First-principles data

Rh(acac)(cod) adsorbed on Rh(211) precovered with 7.9 O per nm², 1.78 nm² cell, acac: acetylacetonate, cod: 1,5-cyclooctadiene | rev-vdW-DF2 (remark: the surface itself rearranges) | closest C(ads)–Rh(surf) contact 2.25 Å | longest carbon-carbon bond length in the adsorbate 1.54 Å | Rh-O bond length of the adsorbed species 2.07 Å | longest intra-adsorbate C-O bond length 1.27 Å | longest intra-adsorbate Rh-C bond length 2.15 Å